Computed values

formula, symmetry, system, method, volume strain εV [%]
ScInGa2O6, "P3m1, no. 156", pressurized to 4 GPa, DFT-PBEsol, -2.124
D022 TaAl3, I4/mmm, at 4 GPa, DFT-PBEsol, -2.681
Ba2ZrTiO6, "P4/mmm, no. 123", pressurized to 4 GPa, DFT-PBEsol, -2.234
SrLa2Sn3O9, "P-3m1, no. 164", pressurized to 10 GPa, DFT-PBEsol, -7.876
NiAuSi4, "P4/mmm, no. 123", pressurized to 6 GPa, DFT-PBE, -4.436
Fe6GaSn, "P4/mmm, no. 123", pressurized to 10 GPa, DFT-PBEsol, -4.559
TaVS5, "I4mm, no. 107", pressurized to 4 GPa, DFT-PBEsol, -7.313
Zr2HfO6, "I4/mmm, no. 139", pressurized to 4.5 GPa, DFT-r2SCAN, -1.630